Calculated properties

PtPdMg2Sr2Si4 [C222, no. 21]
functional: PBEsol
lowest zone-centre optic mode frequency (negative when imaginary): 85.58 cm-1

WGeSi [C2/m, no. 12]
functional: PBEsol
S-wave velocity of the polycrystalline material: 3.960 km/s
θD^el: 537.1 K

Pd2La [Fd-3m, no. 227]
functional: PBEsol+DMFT
maximum long-time d-shell magnetic moment in the paramagnetic phase: 0.015 μB
max. instantaneous d moment: 0.722 μB
m*/m_band: 1.015

fluorite-type CoSi2 [Fm-3m, no. 225], +6.75% shear strain between [110] and [001]
functional: AM05
near-Fermi-level density of states (DOS, window half-width ≈ 0.2 eV): 0.354 states/eV per atom
average electron speed at the Fermi level: 7.095 10⁵ m/s

InAl4P4Sb [I-4, no. 82]
functional: GFN1-xTB (tight binding)
S-wave velocity of the polycrystalline material: 2.951 km/s
θD^el: 347.5 K

HfAuLi2 [F-43m]
functional: LDA
lowest zone-centre optic mode frequency (negative when imaginary): 130.2 cm-1

AuNaS3 [C2/c, no. 15]
functional: LDA
hole eff. mass (directional harmonic avg.): 1.054 mₑ

Ru2Mo2CN [Pm, no. 6]
functional: PBEsol
volume: 11.3 Å³/atom

WGe [P213, no. 198]
functional: SevenNet-l3i5 (machine-learned potential)
remark: without LO-TO splitting
ω_max(Γ): 233 cm-1

SnLa3 [Pm-3m, no. 221]
functional: HSE06
calculated bandgap energy: 0.00 eV

Sr2ZnSe2F2 [P-4m2], on the lattice of Sr2ZnTe2F2
functional: LDA
remark: without LO-TO splitting
ω_max(Γ): 288 cm-1

AlZr4C2As [P-6m2, no. 187], on the lattice of Zr4SnC2As
functional: HSE06
near-Fermi-level density of states (DOS, window half-width ≈ 0.2 eV): 0.379 states/eV per atom